Calculated properties

| Crystal | Case | Method | Remark | Activation barrier (from the adsorbed state) [eV] | Transition-state energy (relative to the separated reactants) [eV] |
|---|---|---|---|---|---|
| SiO₂ (amorphous, dried, strained exposed Si, 1.4 free OH/nm²) | reaction O-H* + AsH3 → O-AsH2* + H2, simulation cell cross-section 1.45 nm² | ωB97M-V//r2SCAN+rVV10 | r2SCAN+rVV10 missed its lab check on barriers; one patch of a glass that a learned potential made; the slab has a lower form | 2.61 | 2.25 |